{"compound": "freestanding Hf0.5Zr0.5O2 membrane with (010) faces and 6 cation layers, derived from the monoclinic P21/c polymorph", "system": "2 HF adsorbed on each side of the slab per 27 Å² cell, alternating Hf and Zr cation planes", "method": "r2SCAN+rVV10", "remark": "not checked against measurements", "cation Bader charge averaged over cation layer 1 on both sides (layer 1 = outermost) [e]": 2.72, "cation Bader charge averaged over cation layer 2 on both sides (layer 1 = outermost) [e]": 2.66, "cation Bader charge averaged over cation layer 3 on both sides (layer 1 = outermost) [e]": 2.66}
{"compound": "a free-standing (-101) film of 8 cation layers cut from monoclinic (P21/c) ZrO2", "system": "at +1.5% biaxial strain, bare", "method": "r2SCAN+rVV10", "remark": "not checked against measurements", "cation Bader charge averaged over cation layer 1 on both sides (layer 1 = outermost) [e]": 2.59, "cation Bader charge averaged over cation layer 2 on both sides (layer 1 = outermost) [e]": 2.66, "cation Bader charge averaged over cation layer 3 on both sides (layer 1 = outermost) [e]": 2.67, "cation Bader charge averaged over cation layer 4 on both sides (layer 1 = outermost) [e]": 2.68}
{"compound": "a free-standing (100) film of 5 cation layers cut from polar orthorhombic (Pca21) HfO2", "system": "polar axis c, bare", "method": "r2SCAN+rVV10", "remark": "not checked against measurements", "cation Bader charge averaged over cation layer 1 on both sides (layer 1 = outermost) [e]": 2.58, "cation Bader charge averaged over cation layer 2 on both sides (layer 1 = outermost) [e]": 2.65, "cation Bader charge averaged over cation layer 3 on both sides (layer 1 = outermost) [e]": 2.66}